First-principles data

DFT-r2SCAN run on MgBePb2As4 in I-4 (remark: without LO-TO splitting) finished: highest zone-center phonon = 486 cm⁻¹
mTASK run on MgSn2S2Se in Immm finished: electron effective mass = 0.27 electron masses